Crystal, Theory, Lattice thermal conductivity in its best direction at 300 K by the Boltzmann equation in HSE06 [W/(m K)]
pyrite-type zinc diselenide, HSE, 1.49